At the SCAN level, PbSn3O8 in Pm (remark: doubtful: it includes the strain energy of another functional's geometry) shows a mixing enthalpy with respect to Pnma PbO2 and Pnma SnO2 of 12.65 meV atom⁻¹.
At the MS0 level, Pb3SnO8 in Pm (remark: doubtful: it includes the strain energy of another functional's geometry) shows a mixing enthalpy with respect to Pnma PbO2 and Pnma SnO2 of 12.62 meV atom⁻¹.